With r2SCAN, we obtain for trigonal Al2Cu4Ti3 (space group #164) (spin-restricted) a crystallographic density D_x of 6.01 g/cc, a cohesion energy of 4.35 eV atom⁻¹ and an electronic density of states at the Fermi level N(E_F) of 0.956 per eV per atom.
With r²SCAN+rVV10, we obtain for SnGeS4 (space group I-4) a crystallographic density D_x of 3.50 g/cc, a formation energy with respect to competing phases of 50 meV atom⁻¹ and a cohesion energy of 3.72 eV atom⁻¹.
Calculations on Ta4NbGe3 (space group I4/mcm) with r2SCAN yield a crystallographic density D_x of 12.97 g/cc, a formation energy with respect to competing phases of 3 meV atom⁻¹, a cohesion energy of 6.68 eV atom⁻¹ and an electronic density of states at the Fermi level N(E_F) of 0.39 per eV per atom.
Calculations on monoclinic double perovskite MoCaSr2O6 with r2SCAN yield a crystallographic density D_x of 4.90 g/cc, a formation energy with respect to competing phases of -21 meV atom⁻¹ and a cohesion energy of 5.77 eV atom⁻¹.